Calculated properties

Task: estimate the DFT-PBEsol result for the (100) facet of tetragonal ordered Ge0.5Si0.5O2 (space group No. 113) (4.3 Å slab).
Answer: electron affinity χ 5.49 eV

Task: estimate the DFT-PBE result for the (11-20) facet of rhombohedral GaTaC2 (space group No. 160) (6.9 Å slab).
Answer: electron affinity χ 3.59 eV